| Compound | Space group | Functional | Remark | Result |
|---|---|---|---|---|
| N48 Rh1 W23 | C222 | r²SCAN | the magnetic order is undecided | largest site-resolved magnetic moment 0.19 μ_B; saturation magnetisation μ_0M_s 0.01 T; absolute DOS spin polarization at EF 76 %; min(E_non-FM) − EFM 0.0 meV per magnetic atom |
| Ag2 F7 Zr1 | Cmcm | r²SCAN+rVV10 | - | largest site-resolved magnetic moment 0.63 μ_B; saturation magnetisation μ_0M_s 0.00 T; min(E_non-FM) − EFM -7 meV per magnetic atom |